{"compound": "Ca2 In2 S5", "system": "free-standing 2D crystal", "method": "rVV10", "calculated smallest direct gap [eV]": 0.754}